{"formula": "monoclinic V6CS2", "sg": "C2/m", "case": "neutral sulfur vacancy, S-rich conditions", "xc": "DFT (r2SCAN)", "unrelaxed E_form [eV]": 3.22, "total moment difference (final − initial) [Bohr magnetons]": 0.0}
{"formula": "enargite-type copper thiophosphate", "case": "neutral sulfur vacancy, under S-rich growth conditions, 2a site at x = 0, y = 0.14, z = 0.62", "xc": "DFT (r2SCAN)", "unrelaxed E_form [eV]": 2.53, "total moment difference (final − initial) [Bohr magnetons]": 0.0}
{"formula": "zircon scandium vanadate", "case": "neutral vanadium vacancy, V-rich conditions", "xc": "DFT (r2SCAN)", "unrelaxed E_form [eV]": 16.75, "total moment difference (final − initial) [Bohr magnetons]": 1}
{"formula": "orthorhombic strontium peroxide", "sg": "Pnma", "case": "neutral strontium vacancy, Sr-rich conditions", "xc": "DFT (r2SCAN)", "unrelaxed E_form [eV]": 8.79, "total moment difference (final − initial) [Bohr magnetons]": 2}
{"formula": "Bi2Ti4O11", "sg": "C2/c", "case": "neutral Ti vacancy, site 8f at 0.05 0.25 0.64, Ti-rich", "xc": "DFT (r2SCAN)", "unrelaxed E_form [eV]": 17.51, "total moment difference (final − initial) [Bohr magnetons]": 2}
{"formula": "tetragonal Cd3ZnTe4", "sg": "I-42m", "case": "neutral zinc vacancy, Zn-rich conditions", "xc": "r2SCAN+rVV10", "unrelaxed E_form [eV]": 2.92, "total moment difference (final − initial) [Bohr magnetons]": 0.0}
{"formula": "parkerite-type Rh3Bi2S2", "case": "neutral sulfur vacancy, S-rich conditions", "xc": "DFT (r2SCAN)", "unrelaxed E_form [eV]": 2.87, "total moment difference (final − initial) [Bohr magnetons]": 0.0}
{"formula": "rhombohedral GaAl3O6", "sg": "R-3", "case": "neutral oxygen vacancy, Wyckoff site 18f, x = 0.01, y = 0.71, z = 0.37, O-rich chemical potential", "xc": "DFT (r2SCAN)", "unrelaxed E_form [eV]": 6.85, "total moment difference (final − initial) [Bohr magnetons]": 0.0}
{"formula": "SrGeTeO6", "sg": "P312", "case": "neutral Te vacancy, Te-rich", "xc": "DFT (r2SCAN)", "unrelaxed E_form [eV]": 13.84, "total moment difference (final − initial) [Bohr magnetons]": 0.0}
{"formula": "hexagonal ScCuSi", "sg": "P-62m", "case": "neutral scandium vacancy, Sc-rich conditions", "xc": "DFT (r2SCAN)", "unrelaxed E_form [eV]": 3.86, "total moment difference (final − initial) [Bohr magnetons]": 0.0}
{"formula": "Ag2CuPS4", "sg": "I-4", "case": "neutral Ag vacancy, site 2c at 0 0.5 0.25, Ag-rich", "xc": "DFT (r2SCAN)", "unrelaxed E_form [eV]": 0.65}
{"formula": "defect chalcopyrite ZnGa2Te4", "sg": "I-4", "case": "neutral Te vacancy, Te-rich", "xc": "r2SCAN+rVV10", "unrelaxed E_form [eV]": 3.36, "total moment difference (final − initial) [Bohr magnetons]": 0.0}